{"formula": "intermetallic Fe₂Pd₃Ni₃", "sg": "Pmmm", "xc": "EAM (force field)", "bulk modulus B_0 [GPa]": 153}
{"formula": "intermetallic Ir₇Ga", "sg": "Fm3̄m", "xc": "PBEsol", "bulk modulus B_0 [GPa]": 350}
{"formula": "CaSiSeO₆", "sg": "P312", "xc": "r2SCAN", "bulk modulus B_0 [GPa]": 141}
{"formula": "indium oxybromide (InOBr)", "sg": "Pmmn", "xc": "PBEsol+D3(BJ)", "bulk modulus B_0 [GPa]": 49}
{"formula": "rocksalt yttrium monophosphide", "sg": "Fm3̄m", "xc": "PET-MAD-S 1.6 (machine-learned potential)", "bulk modulus B_0 [GPa]": 81}
{"formula": "intermetallic SrAuGa₆", "sg": "P4/mmm", "xc": "PBEsol", "bulk modulus B_0 [GPa]": 68}
{"formula": "titanium palladium oxide TiPd₂O₆", "sg": "P3̄1m", "xc": "r2SCAN", "bulk modulus B_0 [GPa]": 228}
{"formula": "molybdenum tungsten silicide MoWSi₄", "sg": "P4/nmm", "xc": "MACE-MPA-0 (machine-learned potential)", "bulk modulus B_0 [GPa]": 277}